Computed values

| Formula | Space group | System | Method | Remark | Result | experimental value |
|---|---|---|---|---|---|---|
| AlGaS3 | R3c, No. 161 | - | DFT (PBEsol) | - | average volume per atom 17.6 Å³ per atom | - |
| B1 MgSe | - | Mn dopant on a Mg site (Mn_Mg), 1/27 substitution | HSE06 hybrid DFT | doubtful | calculated largest energy gap near the Fermi level 2.485 eV; calculated electronic gap between occupied and empty levels 2.485 eV | undoped MgSe (zincblende, F-43m): band gap = 4.0 eV |